Simulation summary

| compound | space group | case | theory | remark | result |
|---|---|---|---|---|---|
| PtZnGa₈ | C222 | - | PET-MAD-S 1.6 (machine-learned potential) | - | shear modulus (Hill average) 15.71 GPa; Young's modulus (Hill average) 43.88 GPa; Poisson's ratio (Hill average) 0.397; longitudinal speed of sound in a polycrystal 3.537 km/s; transverse speed of sound in a polycrystal 1.462 km/s; elastic Debye temperature 186.3 K |
| BaAgO₂ (001) surface | Cmcm | slab thickness = 8.7 Å | PET-OMAD-S (machine-learned potential) | - | surface energy 0.55 J/m2 |
| AlTaO4 | Pbcn | - | DFT-PBEsol | - | formation energy -3.00 eV/atom |
| FeGa2S4 | P-3m1 | - | DFT-r2SCAN | doubtful: it includes the strain energy of another functional's geometry | formation energy -0.73 eV/atom |
| Hf₂TiSe₆ | C2/m | In on the Hf site, In doping level: 25% | vdW-DF-cx | - | density of states within about 0.4 eV of the Fermi level 0.252 states/eV per atom |
| MgZnHgTe3 | Imm2 | - | PET-OMAD-S (machine-learned potential) | - | volume 31.9 Å³/atom |
| ordered HfSnSe₁.₅S₂.₅ | Cm | - | PBE+D3(BJ) | - | lattice constant a 13.03 Å; lattice constant b 7.352 Å; lattice constant c 5.877 Å; density 5.857 g/cm³; mean distance to the nearest neighbour 2.582 Å; β of the conventional cell 92.48 ° |
| Nb₂WCN₂ (112̄0) surface | P3m1 | slab thickness = 8.8 Å | DFT-PBE | - | mean distance to the nearest neighbour 2.137 Å; distance between the film's outermost nuclei 7.305 Å; shortest distance between two atoms 2.021 Å |
| SnGeSi4N8 | Pm | neutral N vacancy (site 2 of 8), 28-atom cell | DFT-PBE | doubtful | calculated widest gap near the Fermi level 1.252 eV |
| HfZr₂N₃ (101̄0) surface | P3̄m1 | slab thickness = 8.3 Å | DFT-PBEsol | - | density of states within about 0.2 eV of the Fermi level 0.511 states/eV per atom |
| CaMgF₄ | Cmmm | Li on the Mg site, 1 of 4 replaced | DFT-PBE | - | net spin moment of the cell 1 μB; largest spin moment on one atom 0.198 μB |
| K3P | P63/mmc | (0001) surface, 9.7 Å film | DFT-PBEsol | - | electron affinity 1.64 eV |